DFT results

compound  symmetry  measured  method  formation energy [eV atom⁻¹]
Sr8V6O19  Amm2  -  DFT-r2SCAN  -3.00
CuCdGaTe3  Cm  -  DFT-HSE06  -0.46
double perovskite Sr2ZnUO6  -  -  DFT-PBEsol  -2.82
CaWF6  R-3  -  DFT-r2SCAN  -3.21
Rb2Se2  P-62m  -  r2SCAN+rVV10  -1.10
MnPd6Sb  P4/mmm, #123  -  DFT-r2SCAN  -0.39
CaNb2O4  Pbcm  -  DFT-HSE06  -2.79
BaHo2Te4  Pnma, #62  -  r2SCAN+rVV10  -1.83
NaCl-type TlI  -  TlI (Cmcm): formation enthalpy -29.6 kcal/mol, or -0.642 eV/atom (single crystal, 298 K)  r2SCAN+rVV10  -0.71
K3Cu3P2  R-3m, #166  -  r2SCAN+rVV10  -0.40
InTaSe2  P-6m2, #187  -  r2SCAN+rVV10  -0.75
TmNb2Fe9  R-3m, #166  -  DFT-r2SCAN  -0.04